Calculated properties

[DFT-HSE06] SrAu2Ag2(1 0 0) surface [I4/mmm, #139], 4.1 Å film (remark: doubtful: it includes the strain energy of another functional's geometry): surface formation energy = 0.8 J/m2
[GAM] vanadium(III) fluoride(0 0 1) surface [Pnma, #62], 7.8 Å film (remark: doubtful: it includes the strain energy of another functional's geometry): surface formation energy = 0.7 J/m2
[DFT-HSE06] Cd3HgO4(1 1 0) surface [Pmn2_1, #31], 9.6 Å film (remark: doubtful: it includes the strain energy of another functional's geometry): surface formation energy = 0.7 J/m2
[DFT-HSE06] Hf4ZnAlN2 [P-6m2], (11-20) surface, 4.8 Å film (remark: doubtful: it includes the strain energy of another functional's geometry): surface formation energy = 2.1 J/m2
[r2SCAN+SOC] HfZrCN(11-20) surface [P3m1, #156], 8.0 Å film (remark: doubtful: it includes the strain energy of another functional's geometry): surface formation energy = 3.0 J/m2
[SOGGA] BaAuAl2Ge(1 0 0) surface [I4mm, #107], 11.1 Å film (remark: doubtful: it includes the strain energy of another functional's geometry): surface formation energy = 1.0 J/m2
[DFT-HSE06] Ga3Al2PAs4 [Cm], (010) surface, 6.0 Å film: surface formation energy = 0.8 J/m2
[HSEsol] Zr4NbPd3(1 1 0) surface [P4/mmm, #123], 12.0 Å film (remark: doubtful: it includes the strain energy of another functional's geometry): surface formation energy = 1.8 J/m2
[MACE-MPA-0 (machine-learned potential)] Ti2WCo3Ge3(0 1 0) surface [Amm2, #38], 15.7 Å film: surface formation energy = 2.3 J/m2
[DFT-r2SCAN] Ba4Mg5Y [P4/mmm], (110) surface, 11.6 Å film: surface formation energy = 0.5 J/m2
[DFT-r2SCAN] Ta2SnO6(1 1 0) surface [C2/m, #12], 3.5 Å film (remark: doubtful: the cell's symmetry or starting geometry may have kept it from a lower structure): surface formation energy = 0.7 J/m2
[r2SCAN+D3(BJ)-ATM] SrAuBi [P-6m2], (11-20) surface, 11.9 Å film: surface formation energy = 0.7 J/m2